{"formula": "SiMe3(NH2) adsorbed on α-cristobalite SiO2(101) with 4.9 single silanols per nm²", "case": "undissociated, 0.61 molecules/nm²", "xc": "rev-vdW-DF2//r2SCAN+rVV10", "remark": "the same calculation in r2SCAN+rVV10 missed its lab check", "adsorption energy E_ads (negative = exothermic) [eV]": -0.84}
{"formula": "HBr on Si(100)-(2×1) where every dimer carries one NH2 on one atom and one H on the other, the NH2 always on the same side of the row", "case": "undissociated, 0.85 molecules/nm²", "xc": "RPBE-D3//r2SCAN+rVV10", "remark": "not checked against measurements; at best metastable, as a reacted form is lower in r2SCAN+rVV10", "adsorption energy E_ads (negative = exothermic) [eV]": -0.27}
{"formula": "GaEt3 adsorbed on fluorinated monoclinic HfO2(001), with 7.6 bridging F per nm²", "case": "coverage 0.95 per nm², intact", "xc": "ωB97M-V//r2SCAN+rVV10", "remark": "not checked against measurements; one of several forms of this termination; the surface is metastable, as it has a lower form", "adsorption energy E_ads (negative = exothermic) [eV]": -1.48}
{"formula": "SnCl4 on fluorinated alpha-Al2O3(0001) with 15.3 bridge-bonded F per nm²", "case": "undissociated, 0.73 molecules/nm²", "xc": "r2SCAN+rVV10", "remark": "not checked against measurements", "adsorption energy E_ads (negative = exothermic) [eV]": -0.36}